Computed values

Within PET-OMat-S (machine-learned potential), FeIr2Ni8 [C2/m] is found to have an energy of formation of -0.02 eV/atom.
Ta12IrRh3 [No. 202] was studied in PET-OMat-S (machine-learned potential), where its energy of formation equals -0.37 eV/atom.
Within r²SCAN, Y8Co3IrPd2 [No. 6] is found to have an energy of formation of -0.39 eV/atom.
BaSr3PBr5 [Imm2] was studied in MACE-MPA-0+D3(BJ) (machine-learned potential), where its energy of formation equals -2.16 eV/atom.
Within OFR2, Zr3NbC2N2 [P-6m2] (remark: doubtful: it includes the strain energy of another functional's geometry) is found to have an energy of formation of -1.35 eV/atom.
Within PBEsol, In2PSb [P-3m1] is found to have an energy of formation of -0.01 eV/atom.
Within MACE-MPA-0 (machine-learned potential), Fe3Co6NiPd5 [No. 8] is found to have an energy of formation of 0.09 eV/atom.
Mg3La2Pd2 [C2/m] was studied in rev-vdW-DF2 (remark: doubtful: it includes the strain energy of another functional's geometry), where its energy of formation equals -0.54 eV/atom.
Mn2Au3Al [No. 99] was studied in HSE06 (remark: doubtful: it includes the strain energy of another functional's geometry), where its energy of formation equals -0.35 eV/atom.
ordered Hf0.8Zr0.2C [No. 87] was studied in MACE-MPA-0 (machine-learned potential), where its energy of formation equals -1.00 eV/atom.
Within LDA, Sr3MgIn [No. 63] (remark: doubtful: it includes the strain energy of another functional's geometry) is found to have an energy of formation of -0.23 eV/atom.
Within HSE06, ScGeO [No. 129] (remark: doubtful: it includes the strain energy of another functional's geometry) is found to have an energy of formation of -2.19 eV/atom.
Within PET-MAD-S 1.6 (machine-learned potential), RhIn4 [No. 123] is found to have an energy of formation of -0.25 eV/atom.
ordered In0.8Ga0.2P0.2As0.8 [No. 8] was studied in r2SCAN+rVV10, where its energy of formation equals -0.37 eV/atom.
PbGe3Te12 [I4/mmm] was studied in PET-MAD-S 1.6 (machine-learned potential), where its energy of formation equals 0.00 eV/atom.
Within r2SCAN+D3(BJ), ordered Cs0.5Rb0.5Na2As0.25P0.75 [No. 42] (remark: doubtful: it includes the strain energy of another functional's geometry) is found to have an energy of formation of -0.45 eV/atom.
Within PBEsol, MgGaAlS3Te [No. 1] is found to have an energy of formation of -0.89 eV/atom.
Within r²SCAN, Cs2I3BrF2 [No. 107] is found to have an energy of formation of -1.61 eV/atom.
MgCdZn2Si2O8 [Pm] was studied in vdW-DF (remark: doubtful: it includes the strain energy of another functional's geometry), where its energy of formation equals -2.07 eV/atom.
α-Zn3BPO7 was studied in PBEsol, where its energy of formation equals -1.98 eV/atom.
Within SevenNet-l3i5 (machine-learned potential), Ti3Ni [No. 63] (remark: doubtful: it relaxed to a cell whose proportions differ from the given one's by over 8%) is found to have an energy of formation of -0.19 eV/atom.
Within HSE06, MoInO4 [No. 109] (remark: doubtful: it includes the strain energy of another functional's geometry) is found to have an energy of formation of -1.74 eV/atom.
Ti3Ge2 [P4/mbm] was studied in optB86b-vdW (remark: doubtful: it includes the strain energy of another functional's geometry), where its energy of formation equals -0.69 eV/atom.
Hf2Ti5N7 [R-3m] was studied in r2SCAN+rVV10, where its energy of formation equals -1.98 eV/atom.